{"compound": "Ru(cyclo[C(C(CH3)2)CHCHC(CH3)CHCH]) adsorbed on Ru(10-11)", "method": "optB88-vdW//rev-vdW-DF2", "remark": "the same calculation in rev-vdW-DF2 missed its lab check", "formation energy (against Ru(s), CH4(g) and H2(g)) [eV]": 6.78}